Within HISS, ZrAuCuAl (space group F-43m) (on the lattice of ZrNiCuAl) is found to have a density of states within about 0.2 eV of the Fermi level of 0.266 states/eV per atom. tetragonal Cu8Ge (space group #139) was studied in HSE, where its theoretical band gap equals 0.00 eV. Within GGA-PBEsol, tetragonal ZrNbCN (space group #123) is found to have a density of states within about 0.2 eV of the Fermi level of 0.359 states/eV per atom, a mean Fermi velocity of 7.824 10⁵ m/s, a shear modulus (Hill average) of 186.3 GPa, a Young's modulus (Hill average) of 460.2 GPa, an elastic constant C11 of 546.0 GPa and an elastic constant C12 of 239.3 GPa. Within HSE, tetragonal CaRhMnSi2 (space group #119) (remark: doubtful) is found to have a volume of 17.1 Å³/atom. Within PBEsol+D3(BJ), CsRb2KS2 (space group P-4m2) (+3.6% uniaxial strain along [100], other dimensions held) is found to have an energy relative to the unstrained cell of 4.552 meV/atom and a uniaxial stress, positive in tension of 1.093 GPa. tetragonal Lu2ZrIn (space group #123) (at the lattice parameters of Sc2ZrIn) was studied in TM (remark: doubtful: the cell isn't fully relaxed), where its density of states within about 0.2 eV of the Fermi level equals 0.885 states/eV per atom and its mean Fermi velocity equals 3.229 10⁵ m/s. Within r²SCAN, tetragonal Au2PdZn (space group #123) is found to have a volume of 15.8 Å³/atom. Within revM11, SnSi3 (space group P-4m2) is found to have a theoretical band gap of 4.40 eV.